Computed values

PBE run on Ta3Se5S, sheet (remark: doubtful: the cell and its end members may not have kept one structure) finished: ΔE_mix vs. isostructural 2D TaS2 and 2D TaSe2 = -1.246 meV per atom